## Si(100)-(2×1), with one F on each dimer atom, etch step (*Ge)2SiF2 → the surface without it + SiF2(g) (SiF2 leaving; once the site has reacted with 1 F2; Ge in place of two of the site's Si neighbours), 1.18 nm² cell
r²SCAN+rVV10 results
zero-point energy correction to the reaction energy, products separated: -0.11 eV

## hydrogen-passivated silicon (111) surface outside the reaction site, reaction Br* + H* → HBr(g) (recombinative desorption) at two neighbouring top atoms (Si-Br and Ge-H), slab model with a 1.15 nm² lateral cell
r²SCAN+rVV10 results
remark: a state with two lone dangling bonds may have a lower, spin-polarized form
zero-point vibrational energy (ZPVE) correction to the reaction energy for forming the separated products: -0.07 eV